| crystal | system | theory | remark | result |
|---|---|---|---|---|
| hydroxylated α-Al2O3(0001), with 15.3 bridging OH per nm² | band of the Al-O stretch of OH bonded to two Al and Ru (one mode per cell) at the reacting site after the step O-H* + RuCp2 → O-Ru(C5H5)* + CpH, 1.4 nm² cell | r²SCAN+rVV10 | the product may have lower forms | mean length of the stretching bonds 1.834 Å; Cartesian force constant between the bond's two atoms (along the bond) 8.9 eV/Å² |
| germanium (100)-(2×1) surface with one OH group and one hydrogen atom per dimer and the groups lined up on one side of the row | band of the C-C stretch of CH3 bonded to C (mixed with the rock of CH3 bonded to C; the 3rd highest in wavenumber of 3 such; one mode per cell) at the reacting site after the step O-H* + Hf(NEtMe)4 → O-Hf(NEtMe)3* + HNEtMe, 1.3 nm² supercell | DFT (PBEsol) | the product may have lower forms | mean length of the stretching bonds 1.517 Å |
| α-cristobalite SiO2(101) surface with 4.9 single silanol groups per nm² | band of the O-H stretch of weakly hydrogen-bonded OH bonded to Si (3 modes per cell) at the reacting site after the step O-SiMe3* + SiCl4 → O-SiCl3* + SiMe3Cl (earlier: SiMe3(NMe2) binds at O-H and loses NMe2 as HNMe2), 1.6 nm² supercell | r²SCAN+rVV10 | the product may have lower forms | mean length of the stretching bonds 0.964 Å; Cartesian force constant between the bond's two atoms (along the bond) 48.8 eV/Å²; hydrogen-bond length from H to Cl or O 2.44 Å |
| AlN(10-10), clean surface | band of the antisymmetric C-H stretch of CH3 bonded to N (the highest in wavenumber of 3 such; one mode per cell) at the reacting site after the step Hf(NMe2)4 → Hf(NMe2)3* + NMe2*, 0.9 nm² supercell | r²SCAN+rVV10 | the product may have lower forms | mean length of the stretching bonds 1.092 Å; Cartesian force constant between the bond's two atoms (along the bond) 30.0 eV/Å² |
| β-Si3N4(10-10) functionalized with NH2 at 4.5/nm² and NH at 4.5/nm² | band of the symmetric C-H stretch of CH3 bonded to N (the lower in wavenumber of 2 such; one mode per cell) at the reacting site after the step N-H* + Hf(NMe2)4 → N-Hf(NMe2)3* + HNMe2, 1.3 nm² supercell | DFT (PBEsol) | the product may have lower forms | mean length of the stretching bonds 1.119 Å |
| hydroxylated m-HfO2(-111) surface (OH coverage: 2.3 nm⁻² terminal, 2.3 nm⁻² bridging) | band of the Si-O stretch of O bonded to three Hf and Si (mixed with the Hf-O stretch of O bonded to Hf and Si; one mode per cell) at the reacting site after the step O-H* + Si(nPr)Cl3 → O-Si(nPr)Cl2* + HCl, 1.3 nm² supercell | r²SCAN+rVV10 | the product may have lower forms | mean length of the stretching bonds 1.787 Å; Cartesian force constant between the bond's two atoms (along the bond) 6.9 eV/Å²; share of the named motion in the band 37 % |
| amorphous InGaZnO4 slab bearing 6.9 OH per square nanometer of surface | band of the symmetric Sn-C stretch of CH3 bonded to Sn (one mode per cell) at the reacting site after the step O-SnMe3* + H2O → O-SnMe2(OH)* + CH4 (earlier: SnMe4 binds at O-H and loses Me as CH4), 1.2 nm² supercell | DFT (PBEsol) | one small patch, and a learned potential made the glass; another conformer than in r2SCAN+rVV10; the product may have lower forms | mean length of the stretching bonds 2.125 Å |
| bare rhodium (111) substrate | band of the C-H stretch of CH3 bonded to N (the higher in wavenumber of 2 such; 2 modes per cell) at the reacting site after the step SiMe3(NMe2) → SiMe3* + NMe2*, 1.0 nm² supercell | rev-vdW-DF2 | the product may have lower forms | mean length of the stretching bonds 1.107 Å |
| bare (0001) surface of hexagonal La2O3 | band of the Hf-O stretch of O bonded to Hf and two La (one mode per cell) at the reacting site after the step HfCl4 → HfCl3* + Cl*, 1.2 nm² supercell | DFT (PBEsol) | other bonds also changed, which the equation doesn't show; the product may have lower forms | mean length of the stretching bonds 1.911 Å |
| bare ruthenium (0001) substrate | band of the C-O stretch of CO bonded to W (mixed with the C-O stretch of CO bonded to Ru; the lower in wavenumber of 2 such; one mode per cell) at the reacting site after the step W(CO)5* → W(CO)4* + CO* (earlier: W(CO)6 dissociates at its bond to CO), 1.0 nm² supercell | rev-vdW-DF2 | the product may have lower forms | mean length of the stretching bonds 1.154 Å |
| bare molybdenum (110) substrate | band of the C-C stretch of CH bonded to two C, Mo and Pt (mixed with the bend of CH bonded to two C and three Mo; the higher in wavenumber of 2 such; one mode per cell) at the reacting site after the step Pt(MeCp)Me3 → Pt(MeCp)Me2* + Me*, 1.1 nm² supercell | DFT (PBEsol) | other bonds also changed, which the equation doesn't show; the product may have lower forms | mean length of the stretching bonds 1.540 Å |
| bare aluminum (111) substrate | band of the symmetric N-C stretch of CH3 bonded to N (4 modes per cell) at the reacting site after the step Hf(NMe2)4 → Hf(NMe2)3* + NMe2*, 1.1 nm² supercell | r²SCAN+rVV10 | the product may have lower forms | mean length of the stretching bonds 1.457 Å; Cartesian force constant between the bond's two atoms (along the bond) 19.1 eV/Å²; share of the named motion in the band 79 % |